First-principles data

crystal  symmetry  case  theory  lowest zone-centre optic mode frequency (negative when imaginary) [1/cm]
Al2GeS  I-42d  -1% biaxial strain in the (110) plane  DFT (PBEsol)  84.69